{"compound": "Y4Zn3Ga", "space_group": "R-3m", "method": "r2SCAN-L", "density of states within about 0.2 eV of the Fermi energy [states/eV per atom]": 0.844}
{"compound": "Sb2InSn", "space_group": "P4/mmm", "system": "-1% biaxial strain in the (001) plane", "method": "PBEsol+D3(BJ)-ATM+SOC", "remark": "doubtful: the k-mesh, or the interpolation on it, may be too coarse", "density of states within about 0.2 eV of the Fermi energy [states/eV per atom]": 0.477, "mean Fermi velocity ⟨v_F⟩ [10⁵ m/s]": 8.780}
{"compound": "trigonal ScTa6Nb2", "space_group": "P-3m1", "method": "WC", "remark": "doubtful", "density of states within about 0.2 eV of the Fermi energy [states/eV per atom]": 1.245}
{"compound": "hexagonal LaB4C4", "space_group": "P-6m2", "method": "DFT (LDA)", "density of states within about 0.2 eV of the Fermi energy [states/eV per atom]": 0.400}
{"compound": "LaCo2", "space_group": "Fd-3m", "system": "spins alternating (001) planes", "method": "DFT (r2SCAN)", "density of states within about 0.2 eV of the Fermi energy [states/eV per atom]": 0.831, "maximum local spin moment [μ_B]": 0.967}
{"compound": "cubic RhMgIn3", "space_group": "Pm-3m", "method": "hybrid DFT (HSE06)", "density of states within about 0.2 eV of the Fermi energy [states/eV per atom]": 0.381}
{"compound": "GaAlNAs", "space_group": "P3m1", "method": "DFT (r2SCAN)", "density of states within about 0.2 eV of the Fermi energy [states/eV per atom]": 0.108}
{"compound": "orthorhombic Pd4Ag5", "space_group": "Immm", "system": "+3% biaxial strain parallel to (100), zero out-of-plane strain", "method": "hybrid DFT (HSE06)", "density of states within about 0.2 eV of the Fermi energy [states/eV per atom]": 0.240, "total energy per atom referenced to zero strain [meV per atom]": 22.48, "mean biaxial stress (tension positive) [GPa]": 6.612}